antimony pentafluoride (SbF5) (#15) by r2SCAN+rVV10 -> nearest neighbours (Sb–F) 1.85 Å
NiSnY2 (#11) by r2SCAN meta-GGA -> states at Fermi level with spin-orbit coupling 0.36 per eV per atom
O2PdRa (#63) by r2SCAN meta-GGA -> formation energy -1.72 eV/atom
Al20Ti2Yb (#227) by r2SCAN meta-GGA -> elastic constant (C11) 155 GPa, elastic constant (C12) 61.6 GPa, elastic constant (C44) 73.7 GPa
FeIn2Te4 (#82) by r2SCAN+rVV10 -> bulk over shear modulus 1.93, longitudinal sound speed 2.98 km/s, transverse sound speed 1.65 km/s, mean sound speed 1.84 km/s, Debye temperature 170 K, minimum lattice thermal conductivity 0.34 W/(m K)
ZnN4H8Te (P21) by r2SCAN + spin-orbit coupling -> valence spin splitting 65 meV, valence spin splitting coefficient α 0.21 eV Å, conduction spin splitting 0.00 meV
Ag2BaSn2 (#12) by r2SCAN meta-GGA -> states at Fermi level with spin-orbit coupling 0.35 per eV per atom
Au3Ba2Ga6 (#189) by r2SCAN meta-GGA -> unscreened plasma energy of free electrons 3.58 eV, least unscreened plasma energy over polarisations 3.18 eV, lowest plasmon 11.39 eV, plasmonic quality −ε1/ε2 at 633 nm 0.35, sunlight absorbed by an opaque piece 37 %, daylight through a 10 nm film 30 %
C4H13Cl2N5O2 (C2/c) by r2SCAN+rVV10 shifted to the HSE06 gap -> refractive index at long wavelengths 1.69, electronic permittivity 2.87, refractive index at 589 nm 1.73, birefringence at long wavelengths 0.308, birefringence at 589 nm 0.353, Abbe number 27
Ga2TiV (#123) by r2SCAN meta-GGA -> reflectance (450 nm) 47 %, reflectance (550 nm) 47 %, reflectance (633 nm) 50 %, reflectance (650 nm) 50 %
TaNi14Zn (P4/mmm) by r2SCAN meta-GGA -> resistivity times mean free path along worst axis 17.1 ×10⁻¹⁶ Ω m², spin polarisation of current 42 %
tetra-auricupride (AuCu) by HSE06 hybrid DFT -> calculated band gap 0.00 eV